| crystal | symmetry | case | theory | result |
|---|---|---|---|---|
| Cs₂PbTe₂ (111) surface | P1̄ | - | r²SCAN | specific surface energy 0.1 J/m^2 |
| BaCa4Te5 | R-3m | Te vacancy | the study of a defect (r2SCAN+rVV10, against HSE06's band edges) | E_form (mid-gap Fermi level, growth conditions favoring the defect) -0.11 eV |